According to r2SCAN, a thallium atom occupying a cadmium lattice site (Tl_Cd) in a sheet of cadmium bromide (CdBr2) (1 out of 12) has a net spin moment of the cell of 1 μB and a largest spin moment on one atom of 0.302 μB.
At the HISS+SOC level, a (001)-oriented surface of francium cadmium iodide (FrCdI3) (C2/m) (12.2 Å thin film) shows a theoretical band gap of 4.15 eV.
At the PBEsol level, a (10-10)-oriented surface of magnesium lead sulfide (MgPb3S4) (R-3m) (3.5 Å thin film) shows an ionization energy of 4.34 eV.
At the PET-MAD-S 1.6 (machine-learned potential) level, Pt6Te7I (Cm) (close pair) shows an interaction energy of the pair (negative for attraction) of 0.066 eV.
According to r2SCAN+rVV10, a (110)-oriented surface of sodium barium ruthenium oxide (NaBa2RuO6) (Fm-3m) (11.6 Å thin film) (remark: doubtful: it includes the strain energy of another functional's geometry) has a surface energy of 0.88 J/m².
According to PET-OMat-S (machine-learned potential), MnFe2Co2 intermetallic (C2/m) has a volume of 10.8 Å³ per atom.
According to M06-SX, NaLi2CrO4 (I-42m) has a theoretical gap between filled and empty levels of 2.821 eV and a largest spin moment on one atom of 1.032 μB.
According to PET-MAD-S 1.6 (machine-learned potential), the neutral indium vacancy (V_In) (site 2 of 4) in indium gallium aluminum phosphide (In2GaAlP4) (Pm) (32-atom host supercell, chemical potentials taken from the elemental phases) has a formation energy of 4.25 eV.
According to r2SCAN, VIr8Ni2 intermetallic (P-1) has a density of states within about 0.4 eV of the Fermi level of 0.946 states/eV per atom.
According to r2SCAN, the (100) surface of Cs2CdGeTe4 (I-42m) (4.5 Å film) has a theoretical smallest direct gap of 1.710 eV.
According to SCAN+rVV10, LiAl3In2S4Se4 (P-4) has a hole mass (harmonic mean over directions) of 1.419 m_e.
According to BLYP, the (10-10) surface of Mg3RhCu2In3 (P-62m) (6.6 Å film) has a work function of 3.49 eV.
According to rev-vdW-DF2, Ca3Ir2Ga intermetallic (R-3c) has a density of states within about 0.4 eV of the Fermi level of 0.508 states/eV per atom.
According to MACE-MPA-0 (machine-learned potential), Hf4Ir4Co2Ni2Al3Ga (Fmm2) has a shear modulus (Hill average) of 35.96 GPa, a Young's modulus (Hill average) of 101.7 GPa, a highest zone-centre vibration of the computed cell of 294.6 cm⁻¹, a Poisson's ratio (Hill average) of 0.414, a longitudinal speed of sound in a polycrystal of 4.357 km/s and a transverse speed of sound in a polycrystal of 1.669 km/s.
According to SevenNet-l3i5 (machine-learned potential), a magnesium atom occupying a copper lattice site (Mg_Cu) in potassium copper hydride (KCuH2) (I-42d) (1 out of 8) has a substitution energy of 0.14 eV.
According to PBEsol, an iodine atom occupying a tellurium lattice site (I_Te) in scandium osmium telluride (Sc6OsTe2) (P-62m) (1 out of 6) has a substitution energy of 1.06 eV.
At the PET-MAD-S 1.6 (machine-learned potential) level, BeZnGe2As4 (I-42m) shows a formation energy of -0.22 eV per atom.
According to r2SCAN, Cd5STe4 (Cm) has a lattice constant a of 7.876 Å, a lattice constant b of 4.547 Å and a lattice constant c of 18.75 Å.
According to HSEsol+SOC, Nb2W2S5Se3 (Cm) has a density of states within about 0.4 eV of the Fermi level of 0.286 states/eV per atom.
According to BEEF-vdW, a (010)-oriented surface of MgRuGa2 intermetallic (P21/c) (11.1 Å thin film) (remark: doubtful: it includes the strain energy of another functional's geometry) has a surface energy of 1.41 J/m².
At the HSE06 level, the CuHg2BS4 (100) surface (I-4) (10.9 Å thin film) shows a theoretical band gap of 1.30 eV.
At the HSE03 level, the (110) surface of NiCu2Al3 (P4/mmm) (10.4 Å film) shows a work function of 4.65 eV.
At the MACE-MPA-0 (machine-learned potential) level, neutral interstitial hydrogen (H_i) in scandium indium sulfide (Sc3InS) (Pm-3m) (40-atom host supercell, chemical potentials taken from the elemental phases) shows a formation energy of -0.08 eV.
According to SevenNet-l3i5+D3(BJ) (machine-learned potential), Ba2LuInO5 (Cm) has a volume of 17.6 Å³ per atom.
At the HSE06 level, a manganese atom occupying a magnesium lattice site (Mn_Mg) (10-fold site) in Mg4AuSn intermetallic (R-3m) (1 out of 16) shows a density of states within about 0.4 eV of the Fermi level of 0.329 states/eV per atom, a spin polarisation near the Fermi level of -3.49 % and a largest spin moment on one atom of 4.631 μB.
At the PBEsol level, an iron atom occupying a platinum lattice site (Fe_Pt) (next to 12 Pt) in MgPt7 intermetallic (Fm-3m) (x_Fe = 14.3%) shows a density of states within about 0.4 eV of the Fermi level of 0.850 states/eV per atom, a spin polarisation near the Fermi level of -11.98 %, a net spin moment of the cell of 4.104 μB and a largest spin moment on one atom of 3.193 μB.
According to r2SCAN+rVV10, platinum indium fluoride (PtInF6) (C2/m) has a formation energy of -1.94 eV per atom.
At the r2SCAN+D3(BJ) level, a chlorine atom occupying a sulfur lattice site (Cl_S) in Sn2TeS6 (P-31m) (1 out of 18) shows a lattice constant a of 6.469 Å, a lattice constant c of 5.985 Å, a mean distance from the doped site to its 3 nearest neighbours of 2.795 Å and a change in volume per atom of 1.151 %.
According to HSE06, a neutral F vacancy (2-fold site) in Rb2KPdF6 (I4/m) (30-atom cell) has a density of states within about 0.4 eV of the Fermi level of 0.193 states/eV per atom.
At the PBEsol level, neutral phosphorus on the iron site (P_Fe) in tantalum iron phosphide (Ta4FeP) (P4/mcc) (24-atom host supercell, chemical potentials taken from the elemental phases) shows a formation energy of -2.32 eV.
At the rVV10 level, a nanosheet of Hf2S3Te (Pm) (layer number N = 1) (remark: doubtful) shows an ionization energy of 5.06 eV.
At the PET-OMAD-S (machine-learned potential) level, Nb2Al3Pt3 intermetallic (Pmmn) shows a volume of 15.5 Å³ per atom.